CaCuO2 in P4/mmm; r2SCAN+U; atomic volume 12 Å3/atom
Y4Pd3Ga16 in P4/mmm; PBEsol; atomic volume 18 Å3/atom
YSc3O6 in Ia-3; r2SCANh; atomic volume 13 Å3/atom
NbSe4 in P-1, no. 2; r2SCAN+rVV10; atomic volume 25 Å3/atom